As measured, HfN (Fm-3m) has a work function of 3.7 eV. When the delta-HfN (001) surface (d$_{slab}$ = 18.2 Å) is calculated with RPBE, the work function is 1.81 eV.
We ran HSE06 on CaCdAsBr (space group No. 187) and found that its calculated band gap is 0.57 eV.
When the HfSnO$_{4}$ (010) surface (space group No. 11) (d$_{slab}$ = 5.2 Å) is calculated with RPBE, the electron affinity (EA) is 3.78 eV.
We ran PBE+D3(BJ) on a sheet of Sn$_{2}$NBr (space group No. 31) (2-layer stack) and found that its ionization potential is 5.29 eV.
We ran LDA on a F dopant on an O site ($\mathrm{F_{O}}$) in a sheet of SnO (1 out of 18) and found that its calculated max. energy gap near E$_{F}$ is 2.608 eV and its calculated E$_{gap}$ (HOMO-LUMO) is 0.000 eV.
When a (100) film of Ti2BC (about 9 Å thick (on the ordered crystal's own axes)) is calculated with r2SCAN, the work function is 3.09 eV.
We ran HSE06@PBE on the cubic LaOF (110) surface (space group No. 216) (d$_{slab}$ = 4.1 Å) and found that its electron affinity (EA) is 0.93 eV.
We ran PBEsol on MgCdZn$_{2}$O$_{4}$ (space group No. 38) and found that its calculated band gap is 0.66 eV.
We ran HSE06@PBE on Zn$_{6}$S$_{5}$Se (space group No. 156) and found that its calculated max. energy gap near E$_{F}$ is 2.733 eV and its calculated E$_{gap}$ (HOMO-LUMO) is 2.733 eV.
We ran r2SCAN on CsMgBr₃ (space group R3̄m) and found that its harmonic average of the effective mass of holes over crystal directions is 1.291 m₀.
We ran PW91 on LiZn (space group No. 65) and found that its electronic density of states near the Fermi level (within about 0.4 eV) is 0.308 states/eV per atom.
When the TaNbN$_{2}$ (100) surface (space group No. 44) (d$_{slab}$ = 4.4 Å) is calculated with PBE, the work function is 4.01 eV.